DFT results

At the r2SCAN on r2SCAN+rVV10 geometries level, a C atom (in CH3; bonded to 3 H, and to Si of the surface) of the adsorbed product of the step AlMe2(OiPr) → AlMe(OiPr)* + Me* on pristine β-Si3N4(0001) (at a coverage of 0.67/nm²) (remark: the surface is metastable, as it has a lower form; the product may have lower forms) shows a Bader charge of C (ground state) of -0.79 e, a Bader charge of C (with the core hole, counting its charge) of -1.44 e and an adsorbate's gain of Bader electrons with the core hole (which overstates the charge transfer) of 0.24. According to r2SCAN on r2SCAN+rVV10 geometries, a C atom (bonded to 3 H and In, and to Hf of the surface) of intact adsorbed InMe3 on clean (001)-oriented monoclinic HfO2 surface (at a coverage of 0.95/nm²) (remark: the surface is metastable, as it has a lower form) has a Bader charge of C (ground state) of -0.57 e, a Bader charge of C (with the core hole, counting its charge) of -1.32 e and an adsorbate's gain of Bader electrons with the core hole (which overstates the charge transfer) of 0.24. At the r2SCAN on r2SCAN+rVV10 geometries level, a C atom (bonded to 3 H and C; one of 2 alike) of intact adsorbed Hf(MeCp)2Me(OMe) on a-Al2O3 (7.2 OH/nm²) (at a coverage of 0.45/nm²) (remark: one small patch, and a learned potential made the glass; the surface is metastable, as it has a lower form; a bond of the surface opens) shows a Bader charge of C (ground state) of 0.04 e, a Bader charge of C (with the core hole, counting its charge) of -1.12 e, an adsorbate's gain of Bader electrons with the core hole (which overstates the charge transfer) of 0.07 and a range of the initial-state C 1s shifts over the like atoms (highest less lowest) of 0.21 eV. At the r2SCAN on r2SCAN+rVV10 geometries level, a C atom (in C8H17CoN2; bonded to H, N and 2 C; one of 2 alike) of the adsorbed product of the step O-H* + Co(iPr-amd)2 → O-Co(iPr-amd)* + HiPr-amd (iPr-amd = N,N'-diisopropylacetamidinato) on (101) surface of α-cristobalite SiO2 with a single-silanol density of 4.9 nm⁻² (at a coverage of 0.61/nm²) (remark: the product may have lower forms) shows a Bader charge of C (ground state) of 0.42 e, a Bader charge of C (with the core hole, counting its charge) of -0.71 e, an adsorbate's gain of Bader electrons with the core hole (which overstates the charge transfer) of 0.11 and a range of the initial-state C 1s shifts over the like atoms (highest less lowest) of 0.08 eV. According to r2SCAN on r2SCAN+rVV10 geometries, a surface C atom (bonded to 3 H, and to F of the adsorbate; 3.1 Å above the adsorbate-free surface's top heavy atom) beside reacted XeF2 (split into Xe (with no bond to the surface), CH3F (with CH3 from the slab, with no bond to the surface) and F (on Si)) on Si(111), with one CH3 on each top Si atom (coverage 0.87 per nm²) (remark: other products may be lower; less sure, as electrons probably drifted into a level that the hole pulls down) has a Bader charge of C (with the core hole, counting its charge) of -0.47 e. According to r2SCAN on r2SCAN+rVV10 geometries, a C atom (bonded to O and W; one of 4 alike) of intact adsorbed W(CO)6 on bare cubic TaN(100), distorted (coverage 0.65 per nm²) (remark: the thin slab distorts; the surface is metastable, as it has a lower form; a lower magnetic state wasn't used) has a Bader charge of C (ground state) of 0.86 e, a Bader charge of C (with the core hole, counting its charge) of 0.21 e, an adsorbate's gain of Bader electrons with the core hole (which overstates the charge transfer) of 0.96 and a range of the initial-state C 1s shifts over the like atoms (highest less lowest) of 0.13 eV. According to r2SCAN on r2SCAN+rVV10 geometries, a C atom (in C2H3O2; bonded to 2 O and C) of reacted acetic acid (split into C2H3O2 (on Zn) and H (on F)) on fluorinated wurtzite ZnO(0001), with 5.6 bridging F per nm² (at a coverage of 0.92/nm²) (remark: the slab has an unscreened polarization field; other products may be lower; less sure, as electrons probably drifted into a level that the hole pulls down) has a Bader charge of C (with the core hole, counting its charge) of 0.45 e and an adsorbate's gain of Bader electrons with the core hole (which overstates the charge transfer) of 0.31. According to r2SCAN on r2SCAN+rVV10 geometries, a C atom (bonded to 3 H and C) of intact adsorbed Si(nPr)(OMe)3 on Ru(0001)-(2×2) with 0.25 ML of O in hcp sites (at a coverage of 0.57/nm²) has a Bader charge of C (ground state) of -0.02 e, a Bader charge of C (with the core hole, counting its charge) of -1.11 e and an adsorbate's gain of Bader electrons with the core hole (which overstates the charge transfer) of 0.20. At the r2SCAN on r2SCAN+rVV10 geometries level, a C atom (in a molecule with no bond to the surface; bonded to H and 2 C; one of 2 alike) of intact adsorbed pyrrole on Cu(111) (clean surface) (at a coverage of 1.14/nm²) (remark: a charge-transfer final state, so the main line may lie higher) shows a Bader charge of C (with the core hole, counting its charge) of -1.25 e and an adsorbate's gain of Bader electrons with the core hole (which overstates the charge transfer) of 0.49. According to r2SCAN on r2SCAN+rVV10 geometries, a C atom (in C5H7CuO2; bonded to H and 2 C, and to 2 W of the surface) of the adsorbed product of the step Cu(acac)2 → Cu(acac)* + acac* on W(110) (clean surface) (at a coverage of 0.88/nm²) (remark: the product may have lower forms) has a Bader charge of C (ground state) of -0.38 e, a Bader charge of C (with the core hole, counting its charge) of -1.13 e and an adsorbate's gain of Bader electrons with the core hole (which overstates the charge transfer) of 0.81.